Simulation summary

r²SCAN predicts that Ni5InTe2 in I4/mmm, No. 139 (remark: the magnetic order is undecided) has a net magnetization of 0.00 Bohr magnetons per atom.